Crystal  Space group  Case  Method  Remark  Result
monoclinic HfO2  P2_1/c, No. 14  Ba_Hf–W_Hf, charge -1, spin 1/2, about C1 symmetry, nucleus: O with 1 W at 1.92 Å and 2 Hf at 2.09 to 2.19 Å, 1.92 Å from the atom with the most spin  PBEsol on HSE06 geometries  -  ¹⁷O A_iso -1.55 MHz; anisotropic part b of the ¹⁷O hyperfine interaction (A∥ = a_iso + 2b) -9.23 MHz; ¹⁷O NQCC -1.80 MHz; net spin within the atom's Voronoi cell 0.069 electrons
amorphous In-Ga-Zn oxide (In:Ga:Zn = 2:1:3)  -  In atom (neighbours O at 2.18, 2.22, 2.22, 2.25 and 2.44 Å; H at 1.79 Å; nearest metal Zn at 3.00 Å; 1.79 Å from the defect) at an O vacancy holding one H (charge -1; as H on metal; the missing O was bonded to 3 In; nearest metals In at 2.1 Å, In at 2.6 Å, In at 2.6 Å, Ga at 2.6 Å and Ga at 3.1 Å)  HSE06 on r2SCAN geometries  such values missed their lab check, which had only other elements; a learned potential made the glass; the structure isn't a minimum in HSE06; it may ionize in a larger cell; metals trap two of the electrons, and in HSE06 such forms are almost never as stable as charge +1  QCC C_Q for In-115 -323 MHz; electric field gradient asymmetry parameter 0.54
amorphous InGaZnO_x (In/Ga/Zn molar ratio 3/2/1)  -  In atom (bonded to 6 O; 3.40 Å from the defect) (the higher in coupling of 2 such) at an O vacancy holding one H (charge +1; as H on metal; the missing O was bonded to 2 In and 1 Ga; nearest metals In at 1.9 Å, In at 2.1 Å, Ga at 2.7 Å, Ga at 3.1 Å and Ga at 3.4 Å)  r2SCAN  such values missed their lab check, which had only other elements; a learned potential made the glass  QCC C_Q for In-115 -208 MHz; electric field gradient asymmetry parameter 0.40
V_GaH_2 complex near the Al2O3/GaN(0001) interface  -  Ga-face GaN(0001)/Al2O3, interface no. 1, 3.4 Å on the GaN side  HSE06  one site in one model; the defect moves or rebonds away from this site; includes a wider rearrangement of the stack; an unsure charge correction; not checked against measurements  binding energy w.r.t. 2 gas-phase H atoms (positive when bound), Fermi level at the valence band edge of GaN 8.07 eV
interstitial H in amorphous InGaZnO4 (cooled at 270 K/ps)  -  168-atom sample no. 1  HSE06 (relaxed in HSE06) + transition-state theory with r2SCAN prefactors  a learned potential made the glass; the activation energy is too high, to judge by measurements  log10 of the Arrhenius prefactor of the diffusivity in cm²/s for charge +1 between 100 and 400 °C -0.9
the reaction Ni(EtCp)2* → Ni(EtCp)* + (EtCp)* on Al/Ni-terminated NiAl(110) precovered with 2.4 (EtCp) per nm²  -  1.64 nm² cell  rev-vdW-DF2  this method missed its lab check on clean surfaces' barriers; the layer rearranges into a higher form than its reference, and a lower one may exist; the search may have missed a lower arrangement of the layer; DFT didn't follow the whole path; the saddle is mainly another motion than the bond's breaking  forward barrier E_a,fwd, referenced to the adsorbed reactant 2.35 eV; E_a,app (from the gas-phase reactant) 1.46 eV
otherwise unpassivated InN(10-10) surface  -  reaction Cl* + H* → HCl(g) (recombinative desorption) at two bonded surface atoms (In-Cl and N-H), periodic surface cell, 1.61 nm²  r2SCAN+rVV10  this method missed its lab check on barriers; no saddle was found  activation energy barrier (E_a) 3.28 eV
(Li, Si)-codoped GaN in the rocksalt structure (8.33% and 16.7% of cation sites, respectively)  -  stress-free, Ga36Si8Li4N48 SQS supercell, one configuration  r2SCAN+rVV10  -  average effective coordination number of Ga 5.6; average bond distance of Ga to its bonded neighbors 2.081 angstrom; average effective coordination number of Li 5.9; average bond distance of Li to its bonded neighbors 2.186 angstrom; average effective coordination number of Si 5.4; average bond distance of Si to its bonded neighbors 1.903 angstrom
the reaction CH3OH* → CH3* + OH* on Rh(211) precovered with 9.4 CO per nm²  -  1.07 nm² cell  RPBE//rev-vdW-DF2  the reactant is unbound in this method, so this means little  forward barrier E_a,fwd, referenced to the adsorbed reactant 2.30 eV
SnF4(001)  -  reaction Sn* + 4 F* + H2O(g) → Sn vacancy + SnF3(OH)(g) + HF(g) at a top Sn atom (originally bonded to 6 F), 1.65 nm^2 surface supercell  r2SCAN+rVV10  this method missed its lab check on which materials etch  energy of the overall reaction per atom removed 4.78 eV
amorphous In-Zn-O with In:Zn = 1:2  -  O atom (bonded to 1 In and 3 Zn; 3.40 Å from the defect) at an O vacancy with one H 2.6 Å away (charge -1; as H on metal; the missing O was bonded to 2 In and 1 Zn; the metals nearest to the vacant site are Zn at 1.7 Å, In at 1.7 Å, In at 1.9 Å, In at 3.2 Å and Zn at 3.7 Å)  r2SCAN  such values missed their lab check; a learned potential made the glass; metals trap two of the electrons, and in HSE06 such forms are almost never as stable as charge +1; the sign means little, as η is near 1  NQCC C_Q for ¹⁷O 2.59 MHz; electric field gradient asymmetry parameter 0.96
ordered Hf0.5Zr0.5O2  Pc, No. 7  Y_Zr–Y_Zr, chemically ordered alloy, most stable configuration at every charge state  HSE06  the pair may not be bound; not checked against measurements  lowest eigenvalue of the elastic dipole tensor in charge state -2, with the Fermi level at the VBM (positive for lattice expansion) 11.8 eV; P_2 (principal elastic dipole components ordered P_1 ≤ P_2 ≤ P_3, positive = expansive), q = -2, E_F = E_VBM 22.5 eV; highest elastic dipole principal value for the defect with charge -2, Fermi level at the top of the valence band (expansion positive) 23.8 eV
aqueous conversion of [Pt(SO4)2(H2O)2]²⁻ (square planar, singlet, ligand bound by 2 sulfuryl O) to [Pt(SO4)2(H2O)]²⁻ (square planar, singlet, ligand bound by 3 sulfuryl O)  -  balanced by liquid water; ligand, in any protonation state: sulfate  LC-ωPBE-D3(BJ)/SMD//B3LYP-D4 with no outer waters  not checked against measurements  standard Gibbs energy change at 25 °C 7.5 kJ mol⁻¹
bare TiN(100)  -  C atom (in C2H6Ga; bonded to 3 H and Ga; one of 2 alike) of the adsorbed product of the step GaMe3 → GaMe2* + Me*, coverage 0.86 per nm²  RPBE ΔSCF on r2SCAN+rVV10 geometries  its lab check passed, but had no case like this; the program warned about the relaxation's electronic state; the product may have lower forms  C 1s binding energy (referenced to the Fermi level, calibrated to one measured line) 284.06 eV
gaseous CFClI2  -  name: chlorofluorodiiodomethane  binary-encounter-Bethe (BEB) theory on G0W0 levels//ωB97X-D3(BJ)  not checked against measurements  E(σ_max) for electron-impact ionization 64 eV
Ir(111), with a quarter layer of O in fcc hollows (2×2)  -  Cl atom (bonded to Si; one of 2 alike) of intact adsorbed SiMeCl3, coverage 0.98 per nm²  r2SCAN ΔSCF on r2SCAN+rVV10 geometries  its lab check passed, but had no case like this; at best metastable, as a reacted form is lower; the hole is probably overscreened in this small cell; a charge-transfer final state, so the main line may lie higher  Cl 2p3/2 binding energy (referenced to the Fermi level, calibrated to one measured line) 200.06 eV
wurtzite AlN  P6_3mc, No. 186  Mg_Al–Ti_Al, charge +1, spin 1/2, about Cs symmetry, nucleus: N with 4 Al at 1.89 to 1.90 Å, 2.91 Å from the atom with the most spin  HSE06  -  smallest-magnitude principal value of the ¹⁴N hyperfine tensor -0.74 MHz; intermediate-magnitude principal value of the ¹⁴N hyperfine tensor -0.78 MHz; largest-magnitude principal value of the ¹⁴N hyperfine tensor 9.44 MHz; core polarisation term of the ¹⁴N isotropic HFCC -3.28 MHz
3C-SiC  F-43m  Ir on Si's site, 3C polytype, charge 0, spin 1/2, about Cs symmetry, nucleus: Si with 4 C at 1.88 to 1.91 Å, 3.1 Å from the atom with the most spin  HSE06  probably depends on the cell's size; the isotropic part lacks core polarization  ²⁹Si isotropic hyperfine coupling constant -10.7 MHz; axial spin-dipolar term b of the ²⁹Si A-tensor (A∥ = a_iso + 2b) -0.75 MHz
cubic intermetallic ScAl  Pm-3m, No. 221  Pt_Al  PBEsol on r2SCAN geometries  not checked against measurements  solution energy of Pt relative to bulk Pt and bulk Al -1.23 eV
cleavage of the Ta–O bond by aqueous HF2⁻ in the TaO(OH)2-OTaO(OH)2 cluster model of Ta2O5  -  pathway with the entering group first bound to the metal, at 1 M etchant with 2 more explicit waters  r2SCAN-D4/SMD//B3LYP-D4  this method missed its lab check; in ωB97M-V/SMD it lies below a neighboring minimum, so is no barrier from that side; includes the metal's uptake of water; the metal may hold too few waters; forms with a further bridge, which can be much lower, were left out  G(TS1) − G(separated reactants) for Ta–F bond formation with H transfer at 25 °C -47.6 kJ mol⁻¹
Si dangling bond (backed by three Si) with added H near the interface of HfO2/SiO2 on Si(001)  -  0.6 Å inside the Si from interface 1, where its top (001) surface meets SiO2  HSE06  one site in one model; a lower structure may be missing; this method missed its lab check  H binding energy for a Fermi level at the top of the Si valence band, measured from interstitial H lying 6.5 Å into the Si (positive means bound) 2.02 eV; binding energy E_b vs. H_i located 6.5 Å into the Si (E_F at mid-gap of Si, positive = bound) 2.58 eV; energy cost of moving the bound H to an interstitial site 6.5 Å into the Si when the Fermi level lies at the Si conduction band minimum (CBM) 2.16 eV
monoclinic ZrO2  P2_1/c, No. 14  C_O–Si_Zr, charge -1, spin 1/2, on the O site with 4 Zr at a mean 2.21 Å, about C1 symmetry, nucleus: Zr with 6 O at 2.03 to 2.35 Å and 1 C at 2.35 Å, 2.35 Å from the atom with the most spin  HSE06  this charge is never the stable one  atomic f spin population ρ_f (PAW sphere) 0.001 electrons
gas-phase dissociative ionization e⁻ + Co(EtCp)(OH) → Co(OH) + EtCp⁺ + 2 e⁻  -  -  B2GP-PLYP-D3(BJ)//ωB97X-D3(BJ)  not checked against measurements; a ground state's spin is unsure  0 K thermochemical limit for the reaction 11.47 eV
hexagonal BN  -  Si_B–Va_B, at the measured lattice, charge -1, spin 1/2, about C1 symmetry, nucleus: B with 3 N at 1.40 to 1.47 Å, 1.4 Å from the atom with the most spin  r2SCAN on HSE06 geometries  -  ¹¹B quadrupolar coupling constant C_Q 3.59 MHz; net spin within the atom's Voronoi cell -0.005 electrons
Rh(PF3) adsorbate on RhSi(011) in the MnP structure type (axis setting b < a < c), Si-terminated and precovered with 15.2 Si atoms per nm²  -  cell cross-section 1.58 nm^2  optB88-vdW//rev-vdW-DF2  the same calculation in rev-vdW-DF2 missed its lab check on clean surfaces  formation energy (reference phases: Rh(s), HF(g), PH3(g), H2(g)) -3.89 eV; change in adsorption energy relative to the clean surface (positive = weaker binding) -1.14 eV
Si(100)-(2×1), with one H on each dimer atom  -  Cl atom (in Cl2OV; bonded to V; one of 2 alike) of the adsorbed product of the step Si-H* + VOCl3 → Si-VOCl2* + HCl, coverage 0.85 per nm²  HSE06 ΔSCF on r2SCAN+rVV10 geometries  its lab check passed, but had no case like this; the product may have lower forms; less sure, as electrons probably drifted into a level that the hole pulls down  Cl 2p3/2 BE (vs. E_vac of the adsorbate-free surface, one-point calibration to experiment) 203.73 eV
cubic copper oxide Cu2O  Pn-3m, No. 224  Na_Cu–H_i, charge +1, C1 symmetry, local vibrational mode: the highest of 6, mainly a stretch of O-H  PBEsol at r2SCAN's lattice  the structure may be metastable in r2SCAN  harmonic vibrational wavenumber 3138 1/cm
amorphous InGaZnO_x (In/Ga/Zn molar ratio 1/4/1)  -  Ga atom (bonded to 5 O; 3.87 Å from the defect) at an O vacancy holding two H (charge 0; as two H on metals; the missing O was bonded to 1 In, 1 Ga and 2 Zn; nearest metals Zn at 1.9 Å, Zn at 2.0 Å, In at 2.2 Å, Ga at 2.3 Å and Ga at 3.6 Å)  HSE06 on r2SCAN geometries  such values missed their lab check; a learned potential made the glass; includes a lasting rearrangement of the glass  ⁷¹Ga C_Q 14.8 MHz
anatase TiO2  I41/amd  Y on Ti's site, net spin 1 μB at charge 0 and 0 μB at charge -1  DD-r2SCAN  the same atoms are lower as another defect; from an extrapolated curve; such values missed their lab check  lattice relaxation energy in charge state 0, starting from the relaxed structure of charge state -1 1.38 eV; Huang–Rhys factor for lattice relaxation after the charge-state change -1 → 0, evaluated in charge state 0 34
a stack of MoSe2, WSe2 and WSe2 (bottom to top) in AbA BaB CbC stacking  -  sites lettered from the bottom, anions in capitals, strained to a common lattice  optB86b-vdW  not checked against measurements; sensitive to the choice of valence shells  interlayer E_bind (per interface) 25.02 meV/Å²
adsorbed Co(CO)3(NO) on CoSi(100) (mixed Co/Si termination, N(CH3)2 precoverage 2.6 nm⁻²)  -  cell cross-section 1.17 nm^2  rev-vdW-DF2  a pose with a barely broken bond is lower; an adsorbed state may be short-lived; it may split as it lands  shortest interfacial Co–Si bond, adsorbate Co to surface Si 2.33 angstrom; shortest bond from adsorbate Co to surface Co 2.68 angstrom; shortest interfacial C–Co bond, adsorbate C to surface Co 1.80 angstrom; shortest interfacial N–Co bond, adsorbate N to surface Co 1.87 angstrom; shortest interfacial O–Si bond, adsorbate O to surface Si 1.78 angstrom; largest Co-C bond length inside the adsorbate 2.16 angstrom
diffusion of the interstitial H along the coincidence interface of Si-terminated CoSi2(111) with Ti(0001)  -  7:12 lattice match, 10.9° rotation, strains of -2.2% and -2.2% in Ti  r2SCAN  this method missed its lab check; an idealized interface; the host has moments that may be an artifact; the defect probably lies lower away from the interface; not relaxed in its magnetic state; the interface was relaxed in a higher electronic state  segregation energy referenced to the identical defect in bulk CoSi2 (negative values favor segregation) -1.46 eV